When Fe substituting for Ni (8-fold site) in Ni5Si3 in P63/mcm (1 in 20) is calculated with DFT-PBEsol, the density of states within about 0.4 eV of the Fermi energy is 0.389 states/eV per atom. We ran PET-OMAD-S (machine-learned potential) on Al2In3NAs3Sb in Cm and found that its formation energy from the elements is -0.24 eV per atom.